First-principles data

SiO2 on (001) silicon, added As atom (bonded to 3 Si at 2.39 to 2.42 Å; 0.5 Å into the Si from the interface) at a Si dangling bond (backed by three Si, a model of the Pb1 centre) with As in place of the Si (charge 0; 0.5 Å into the Si from the interface) in a stack
functional: HSE06 ΔSCF
remark: atoms' shifts narrowly missed their lab check; one small model of the interface
difference of the As 3d binding energy from that of gaseous AsH3 (the solid's counted from the valence band maximum of Si, and the gas's from the vacuum level): -8.21 eV